DFT results

According to MACE-MPA-0 (machine-learned potential), TaVCo6 [Cmmm] (1 + 1 superlattice) has a Hill shear modulus of 96.13 GPa, a Young's modulus (Voigt–Reuss–Hill average) of 250.1 GPa, a ν (Hill average) of 0.301, an aggregate compressional wave velocity V_P of 5.724 km s⁻¹, a S-wave velocity of the polycrystalline material of 3.056 km s⁻¹ and an elastic Debye temperature θ_D of 446.3 K.

At the PET-OMat-S (machine-learned potential) level, C15 SrPt2 shows a volume per atom of 20.4 Å³/atom.

According to PBE+D3(BJ), HfSSe [P3m1] has a cell length a of 3.656 Å, a lattice parameter c of 5.925 Å, a crystallographic density D_x of 7.010 g/cm^3, an average nearest-neighbor distance of 2.579 Å and an average bond length from Hf to its 6 closest atoms of 2.601 Å.

According to rev-vdW-DF2, a two-dimensional structure of molybdenum ditelluride (two layers, turned 180°, Te over Mo) has an ionisation energy of 5.03 eV.

Measurements on Al0.5In0.5P (alloy, F-43m) find a smallest direct gap of 2.61 eV (film, 6e+17 carriers per cm³, p-type cladding layer in laser structure, photoreflectance). At the GW (G₀W₀@PBE) level, InAlP2 [P-4m2] shows a calculated bandgap energy of 2.19 eV.

At the r2SCAN level, Au2CuIn [Pmmm] shows a volume per atom of 17.0 Å³/atom.

At the Stillinger-Weber (force field) level, Hg2Zn2Se2TeS [P3m1] (1 + 1 superlattice) shows an elastic stiffness constant C44 of 22.24 GPa, a ν (Hill average) of 0.339, an aggregate compressional wave velocity V_P of 3.819 km s⁻¹, a S-wave velocity of the polycrystalline material of 1.885 km s⁻¹ and an elastic Debye temperature θ_D of 213.3 K.

According to LDA, a sheet of MoSe2 (two layers, turned 180°, Se over Se) has a bilayer binding energy of 0.091 J m-2.

According to PBEsol, YTaGe2 [Pmc21] has a volume per atom of 18.5 Å³/atom.

At the SCAN level, InAlSbAs [P3m1] (1 + 1 superlattice) shows a volume per atom of 28.3 Å³/atom.

According to LDA, Th2Sn3Bi3 [R-3m] (1 + 1 superlattice) has a density of states within about 0.4 eV of the Fermi energy of 0.615 states/eV per atom.

According to mBJ, MgSnSe2 [Pm] has a calculated bandgap energy of 1.52 eV.